Computed values

Task: estimate the r²SCAN result for antimony interstitial migration in W2C (space group P-31m).
Answer: Bader charge on Sb in the most stable configuration 0.18 e, magnetic moment of Sb in the lowest-energy state 0 Bohr magnetons, relaxation volume Ω_rel of the lowest-energy state 21.1 Å^3, shortest Sb-C distance in the lowest-energy state 2.40 Å and shortest Sb-W distance in the lowest-energy state 2.58 Å

Q: What does r²SCAN give for substitutional Sb on the Nb site in amorphous NbN (sample mean, one value per site) (remark: a learned potential made the glass)?
A: The Bader charge of Sb is 0.39 e, the QTAIM atomic volume of Sb is 19.1 Å^3, the μ(Sb) is 0 Bohr magnetons and the shortest Sb–X distance (X = any atom) is 2.25 Å.

Task: estimate the r²SCAN result for Sb migration by the vacancy mechanism in TaB2 (space group P6/mmm) (on Ta's site, paired with a vacancy of Ta).
Answer: Bader charge on Sb in the most stable configuration 0.98 e, magnetic moment of Sb in the lowest-energy state 0 Bohr magnetons, relaxation volume Ω_rel of the lowest-energy state 4.5 Å^3, shortest Sb-B distance in the lowest-energy state 2.28 Å and shortest Sb-Ta distance in the lowest-energy state 2.93 Å

Task: estimate the r²SCAN result for antimony diffusing by the vacancy mechanism in TiC (space group Fm-3m) (C-site substitutional–vacancy pair, vacancy also on the C site).
Answer: Bader charge on Sb in the most stable configuration -0.71 e, magnetic moment of Sb in the lowest-energy state 0 Bohr magnetons, relaxation volume Ω_rel of the lowest-energy state 21.1 Å^3, shortest Sb-Ti distance in the lowest-energy state 2.41 Å and shortest Sb-C distance in the lowest-energy state 3.04 Å